Calculated properties

rev-vdW-DF2 run on CH3CHCO adsorbed on Co(0001) finished: shortest C-Co distance (adsorbate C, surface Co) = 1.92 Å, shortest O-Co distance (adsorbate O, surface Co) = 1.96 Å, length of the longest C-H bond within the adsorbed species = 1.12 Å, longest intra-adsorbate C-C bond length = 1.51 Å, C–O bond distance in the adsorbate = 1.29 Å